Computed values

a Ge dangling bond (backed by two Ge and one Si) near the interface of SiO2 on relaxed Si0.25Ge0.75(001), 0.5 Å into the Si0.25Ge0.75 from interface 2, total charge +1, reaction: Ge-H + H on an anion → bare Ge + H2 | HSE06 (remark: one path at one site in one model; this method missed its lab check) | energy of the initial state relative to the neutral dangling bond alone, H2 in the gas and a hole at the valence edge of Si0.25Ge0.75 0.17 eV | energy of the transition state relative to the neutral dangling bond alone, H2 in the gas and a hole at the valence edge of Si0.25Ge0.75 0.61 eV | energy of the final state relative to the neutral dangling bond alone, H2 in the gas and a hole at the valence edge of Si0.25Ge0.75 0.35 eV